{"compound": "cubic GaAs (gallium monoarsenide)", "space_group": "F-43m, No. 216", "system": "H interstitial at the Ga-core 30° Shockley partial dislocation, Burgers vector 1/6⟨112⟩, line along ⟨110⟩, glide plane (111), core structure: glide set, with its core atoms paired along the line, one defect per 16.0 Å of line", "method": "r²SCAN", "shortest interatomic distance from H in the bulk crystal (charge state +1) [Å]": 1.54, "net charge on the hydrogen atom from Löwdin population analysis, for the bulk defect with total charge +1 [e]": -0.03}